Simulation summary

MACE-MPA-0+D3(BJ) (machine-learned potential) predicts that ordered In$_{0.5}$Ga$_{0.5}$Sb$_{0.75}$As$_{0.25}$ in #8 (periodic 1/1 multilayer) has a ΔH$_f$ of -0.1 eV per atom.
DFT (r2SCAN) predicts that ZrTiSi2 in Pmn21 (remark: doubtful: it includes the strain energy of another functional's geometry) has a ΔH$_f$ of -0.9 eV per atom.
MS2 predicts that an ultrathin sheet of BiScSe$_2$Te (remark: doubtful: it includes the strain energy of another functional's geometry) has a ΔH$_f$ of -0.9 eV per atom.
MS2 gives HfYC$_4$ in #47 (remark: doubtful: it includes the strain energy of another functional's geometry) a ΔH$_f$ of 0.3 eV per atom.
PET-MAD-S 1.6 (machine-learned potential) gives BiAg$_2$Ba$_2$As in #164 (periodic 2/2 multilayer) a ΔH$_f$ of -0.9 eV per atom.
DFT (r2SCAN) predicts that In$_2$Al$_4$As$_4$BiP in #156 (periodic 1/1 multilayer) has a ΔH$_f$ of -0.4 eV per atom.
DFT (LDA) predicts that Hf2NbWO8 in P1 (1 + 1 superlattice) (remark: doubtful: it includes the strain energy of another functional's geometry) has a ΔH$_f$ of -3.1 eV per atom.
DFT (PBE) predicts that ordered Ta$_{0.5}$Nb$_{0.5}$O$_2$F in #51 (periodic 2/2 multilayer) has a ΔH$_f$ of -2.9 eV per atom.
DFT (r2SCAN) predicts that CoNiSi2Ge2 in R3m (2 + 2 superlattice) has a ΔH$_f$ of -0.2 eV per atom.
r2SCAN+rVV10 predicts that ordered Hf$_{0.5}$Ti$_{0.5}$N in #12 (remark: doubtful: it includes the strain energy of another functional's geometry) has a ΔH$_f$ of -2.1 eV per atom.
DFT (LDA) predicts that NiPtCoFe in #47 (remark: doubtful: it includes the strain energy of another functional's geometry) has a ΔH$_f$ of -0.1 eV per atom.
DFT (r2SCAN) predicts that AlNiRuTi in #99 (remark: doubtful: it includes the strain energy of another functional's geometry) has a ΔH$_f$ of -0.7 eV per atom.
DFT (r2SCAN) gives WTaS$_4$ in #187 (remark: doubtful: it includes the strain energy of another functional's geometry) a ΔH$_f$ of -1.1 eV per atom.
MACE-MPA-0+D3(BJ) (machine-learned potential) gives SnZrSrBaO$_6$ in #123 (periodic 2/2 multilayer) a ΔH$_f$ of -3.0 eV per atom.
DFT (PBE) predicts that ZrGeSi in #43 has a ΔH$_f$ of -0.5 eV per atom.
PET-OMat-S (machine-learned potential) gives AgAuNi2Pd2Sn2 in P3m1 (2 + 2 superlattice) a ΔH$_f$ of 0.0 eV per atom.
DFT (PBEsol) predicts that Ga$_2$InScO$_6$ in #146 (periodic 1/1 multilayer) has a ΔH$_f$ of -2.3 eV per atom.
optB86b-vdW predicts that ordered In$_{0.75}$Ga$_{0.25}$Te$_{0.25}$Se$_{0.25}$S$_{0.5}$ in #156 (periodic 1/1 multilayer) (remark: doubtful: it includes the strain energy of another functional's geometry) has a ΔH$_f$ of -0.5 eV per atom.
DFT (PBEsol) predicts that lithium gallium diselenide in #164 has a ΔH$_f$ of -0.8 eV per atom.
DFT (PBEsol) predicts that AuLiMg$_2$ in #225 (periodic 1/1 multilayer) has a ΔH$_f$ of -0.5 eV per atom.
PET-OMat-S (machine-learned potential) predicts that ordered Pt$_3$Sb$_{0.5}$As$_{0.5}$ in #129 (periodic 2/2 multilayer) has a ΔH$_f$ of -0.1 eV per atom.
PBE+D3(BJ) gives a sheet of TaSSe a ΔH$_f$ of -0.9 eV per atom.
WC predicts that Li3PSe4 in I-42m (remark: doubtful: it includes the strain energy of another functional's geometry) has a ΔH$_f$ of -0.7 eV per atom.
DFT (PBEsol) gives WSiC$_2$ in #122 a ΔH$_f$ of 0.4 eV per atom.
DFT (PBEsol) gives In3Ga3P5As in Cm (1 + 1 superlattice) a ΔH$_f$ of -0.3 eV per atom.
DFT (PBEsol) gives ordered Hg$_{0.5}$Zn$_{0.5}$Se$_{0.5}$S$_{0.5}$ in #156 a ΔH$_f$ of -0.4 eV per atom.
DFT (PBEsol) gives ordered Hg$_{0.5}$Zn$_{0.5}$S in #156 a ΔH$_f$ of -0.5 eV per atom.
DFT (PBEsol) predicts that Pt2S2SeTe in Pm has a ΔH$_f$ of -0.4 eV per atom.
rSCAN gives BTaO$_4$ in #141 (remark: doubtful: it includes the strain energy of another functional's geometry) a ΔH$_f$ of -3.0 eV per atom.
DFT (PBE) predicts that TaTiNb2C2 in P3m1 (1 + 1 superlattice) has a ΔH$_f$ of -0.6 eV per atom.
DFT (r2SCAN) predicts that AlWTiC in #186 has a ΔH$_f$ of -0.5 eV per atom.
PW91 gives ordered YAlSi$_{0.5}$Ge$_{0.5}$ in #38 (periodic 1/1 multilayer) (remark: doubtful: it includes the strain energy of another functional's geometry) a ΔH$_f$ of -0.7 eV per atom.